Calculated properties

silicon vacancy on the silicon-terminated (101) face of MoSi$_2$ (C11b), bulk-terminated, minimum-surface-energy termination
functional: r²SCAN
remark: not checked against measurements; this ideal face wouldn't be stable in equilibrium
ν$_0$ along [010] from the Vineyard formula: 35 THz
imaginary frequency of the transition state for diffusion along [010] (absolute value): 3.7 THz

Si adatom on Ni/Si-terminated δ-Ni2Si(001), bulk-terminated, minimum-surface-energy termination
functional: r²SCAN
remark: not checked against measurements; its lowest form is Ni vacancy plus Si adatom plus Ni adatom; this ideal face wouldn't be stable in equilibrium
jump attempt frequency across [010] in Vineyard's harmonic transition state theory: 9.0 THz
absolute value of the imaginary vibrational frequency at the transition state, across [010]: 2.8 THz